Computed values

DFT-r2SCAN run on α-W, Bi as a dilute alloying solute finished: E_sol(Bi_W) = 3.93 eV, solution energy of Bi on the W site at saturation = 3.93 eV, volume change per Bi atom substituting for W = 6.3 Å^3